1. NiTi2W (Fm-3m, #225), +0.5% uniaxial strain along [001]: DFT (LDA) density of states within about 0.2 eV of the Fermi energy 0.480 states/eV per atom, average electron speed at the Fermi level 3.182 10⁵ m/s, ΔE vs. the undeformed cell 0.238 meV per atom, uniaxial stress (+ tensile, − compressive) 1.165 GPa
2. Mg4O3S5 (R3, #146): DFT (PBEsol) V/N 14.7 A^3/atom
3. Au2Ge2Y (I4/mmm, #139), at 3 GPa: TM density of states within about 0.2 eV of the Fermi energy 0.235 states/eV per atom
4. Ag4STe3Zr (Cm, #8): hybrid DFT (HSE06) calculated energy gap 2.07 eV
5. Mg2N3Ta (C2/m, #12): DFT (PBEsol) lowest zone-center optical phonon frequency (negative if imaginary) 51.78 cm⁻¹, mean high-frequency relative permittivity 8.258, direction-averaged n(0) 2.874
6. Co2GeTi (I4/mmm, #139): SOGGA11 magnetic moment 0.50 Bohr magnetons per atom; vs lab value: Co2GeTi (Fm-3m): saturation moment per atom = 0.5 μB (low temperature compared to Tc, SQUID magnetometry)
7. Cd2Hg2S2SeTe (Pm, #6), -2% uniaxial strain along [010]: Stillinger-Weber (force field) lowest zone-center optical phonon frequency (negative if imaginary) 50.81 cm⁻¹
8. AsIn4P3 (P3m1, #156), +1.6% uniaxial strain along [0001]: DD-RSH-CAM calculated lowest direct band-gap energy E_dir 0.923 eV